Calculations on the reaction Ru(chd)(CO)3* → Ru(cyclo[CH2CHCHCHCHCH])(CO)3* + H* on Ru(10-15) precovered with 5.9 O per nm² (1.69 nm² cell, chd: 1,3-cyclohexadiene) with harmonic transition-state theory on r²SCAN+rVV10//rev-vdW-DF2 (remark: the same calculation in rev-vdW-DF2 missed its lab check on clean surfaces' barriers; the layer rearranges into a higher form than its reference, and a lower one may exist; the search may have missed a lower arrangement of the layer; may be too fast, as any rise to the separated fragments isn't counted) yield a log10 of the reactive sticking probability at 300 °C, assuming no blocking by the layer of 0.0.